Computed values

When Cs2InCrI3Cl3 [Fmm2] is calculated with MACE-MPA-0 (machine-learned potential), the ΔE_f is -1.29 eV/atom.
We ran r²SCAN+SOC on Mo2Nb [I4/mmm] and found that its ΔE_f is -0.12 eV/atom.
When Au3Sn2Sb2 [C2/m] is calculated with SevenNet-0 (machine-learned potential), the ΔE_f is -0.13 eV/atom.
We ran DFT (r2SCAN) on ordered In0.25Al0.75As0.5Sb0.5 [Cm] and found that its ΔE_f is -0.36 eV/atom.